First-principles data

Within vdW-DF-cx, a (010) slab of orthorhombic RuCoNi [Pmm2, no. 25] (5.3 Å slab) is found to have an average DOS within approximately ±0.2 eV of the Fermi level of 1.628 states/eV per atom, a spin polarization around the Fermi energy of -30.83 % and a largest local spin magnetic moment μ_spin of 1.508 μ_B.
In experiments on TiO2 (anatase, I41/amd), the band gap is 3.23 eV. ramsdellite titania was studied in DFT (PBEsol), where its computed energy band gap equals 2.5 eV.
Within DFT (PBEsol), tetragonal Zr6MoRh [I4/mmm, no. 139] is found to have a second-order elastic constant C33 of 161.5 GPa, a second-order elastic constant C44 of 43.04 GPa, a VRH Poisson's ratio of 0.330, a speed of sound (longitudinal, polycrystalline) of 4.832 km/s, a v_t (polycrystal) of 2.435 km/s and a θ_D from the mean sound velocity of 300.7 K.
A (10-10) slab of hexagonal Y3ZnGa3Ge2 [P-62m, no. 189] (6.1 Å slab) was studied in hybrid DFT (HSE06) (remark: doubtful: it includes the strain energy of another functional's geometry), where its surface energy equals 1.0 J m-2.
Within DFT (PBEsol), Si substituting for Ge in YGeS [I4/mmm] (1 in 10) is found to have a substitution energy E_sub of 0.2 eV.
Within hybrid DFT (HSE06), an Ag_Ca center in monoclinic LiCaAlN2 [P21/c, no. 14] (substitution level 1/8) is found to have a computed max. energy gap near E_F of 2.719 eV, a computed energy of the lowest unoccupied state relative to the highest occupied state of 0.691 eV, a total magnetic moment per cell of 1 μ_B and a largest local spin magnetic moment μ_spin of 0.236 μ_B.
A neutral Al_Zn center (site 2 of 4) in monoclinic Mg3Zn8Al [Cm, no. 8] (36-atom supercell, referenced to the pure elements) was studied in DFT (PBEsol), where its defect formation energy equals 0.3 eV.
A (110) slab of tetragonal Ti2VSn [P4/mmm, no. 123] (11.7 Å slab) was studied in DFT (PBEsol), where its mean nearest-neighbour (NN) spacing equals 2.672 angstrom, its height difference between the highest and lowest nuclei in the film equals 10.03 angstrom and its smallest interatomic separation equals 2.535 angstrom.
Within hybrid DFT (HSE06), a (100) slab of orthorhombic Au3Cu [Pmmn, no. 59] (11.6 Å slab) (remark: doubtful) is found to have an average DOS within approximately ±0.2 eV of the Fermi level of 0.245 states/eV per atom.
A neutral O_i center in tetragonal KTaN2 [I-42d, no. 122] (32-atom supercell, referenced to the pure elements) was studied in hybrid DFT (HSE06) (remark: doubtful: it includes the strain energy of another functional's geometry), where its defect formation energy equals -0.5 eV.
Within DFT (PBEsol), a (111) slab of cubic Sc3Sn [Pm-3m, no. 221] (7.7 Å slab) is found to have a surface energy of 1.2 J m-2.
A (11-20) slab of rhombohedral Cd2Hg2STe3 [R3m, no. 160] (4.5 Å slab) was studied in PBEsol+D3(BJ), where its electron affinity (EA) equals 3.4 eV.
A (11-20) slab of rhombohedral HgZn3S3Se [R3m, no. 160] (5.9 Å slab) was studied in HISS, where its electron affinity (EA) equals 3.6 eV.
A (001) slab of orthorhombic LuGaO3 (10.3 Å slab) was studied in MACE-MPA-0 (machine-learned potential), where its surface energy equals 1.4 J m-2.
A Se_S center (next to 4 Zn) in trigonal MgZn5S3Te3 [P3m1, no. 156] (substitution level 1/9) was studied in DFT (r2SCAN), where its lattice constant a equals 4.120 angstrom, its lattice constant c equals 20.10 angstrom, its average distance from the dopant site to its 4 nearest neighbors equals 2.520 angstrom and its ΔV/V (per-atom volumes) equals 0.721 %.
A Ge_Pd center in L12 VPd3 (substitution level 1/24) was studied in DFT (LDA) (remark: doubtful), where its average DOS within approximately ±0.4 eV of the Fermi level equals 1.039 states/eV per atom and its total magnetic moment per cell equals 13.07 μ_B.